Calculated properties

Task: estimate the DFT-PBEsol result for a W-on-Cd substitution in chalcopyrite CdSiAs$_{2}$ (1/8 substitution).
Answer: ΔE$_{sub}$ 3.33 eV

Q: What does DFT-r2SCAN give for a neutral Nb-on-Mo antisite (next to 8 Mo) in NbMo8 (I4/mmm) (27-atom cell)?
A: The mean outward relaxation of the nearest neighbours around the defect is 0.021 angstrom and the largest host-atom relaxation distance is 0.022 angstrom.

Task: estimate the RS-DDH result for a Ti-on-Ga substitution in wurtzite GaAs (P6$_{3}$mc, hexagonal) (1/24 substitution) (remark: doubtful).
Answer: computed maximum gap around the Fermi energy 1.055 eV
Experimentally, undoped GaAs (phase not stated) has a band gap of 1.42 eV (298 K, direct, intrinsic).

Q: What does DFT-r2SCAN give for Ag$_{3}$AuIn$_{4}$Sn$_{4}$ (P$\bar{4}$3m, cubic) (remark: doubtful)?
A: The D(E) averaged from about 0.4 eV below to about 0.4 eV above E$_{F}$ is 0.324 states/eV per atom.

Q: What does HSE12 give for an isolated sheet of Mg$_{2}$VI$_{6}$ (P$\bar{3}$1m, trigonal) (thickness of 2 layers)?
A: The electron affinity is 2.37 eV.

Q: What does r²SCAN+rVV10 give for a Sb-on-Se substitution in ordered Mg$_{0.75}$Cd$_{0.25}$Se (P$\bar{4}$3m, cubic) (1/16 substitution)?
A: The cell spin magnetic moment is 1 μ_B and the maximum local spin moment is 0.312 μ_B.

Q: What does WC give for KAuTe2 (P4/mbm)?
A: The computed bandgap is 0.74 eV.

Q: What does BEEF-vdW give for V3W3Mo (P-1)?
A: The D(E) averaged from about 0.4 eV below to about 0.4 eV above E$_{F}$ is 0.773 states/eV per atom.

Q: What does DFT-HSE06 give for a Re-on-Sc substitution in thortveitite-type Sc$_{2}$Si$_{2}$O$_{7}$ (1/8 substitution)?
A: The ΔE$_{sub}$ is 8.75 eV.

Q: What does DFT-HSE06 give for a (100) slab of Sc$_{4}$Bi$_{2}$O (I4/mmm, tetragonal) (8.6 Å thin film)?
A: The D(E) averaged from about 0.2 eV below to about 0.2 eV above E$_{F}$ is 0.728 states/eV per atom.

Task: estimate the AM05 result for a Cu-on-Ti substitution in beta-Ti$_{3}$Au (Pm$\bar{3}$n, cubic) (1/24 substitution).
Answer: D(E) averaged from about 0.4 eV below to about 0.4 eV above E$_{F}$ 1.126 states/eV per atom

Q: What does optB86b-vdW give for a neutral vacancy on the Ni sublattice in UNi$_{4}$Zn (F$\bar{4}$3m, cubic) (24-atom host supercell)?
A: The D(E) averaged from about 0.4 eV below to about 0.4 eV above E$_{F}$ is 1.290 states/eV per atom.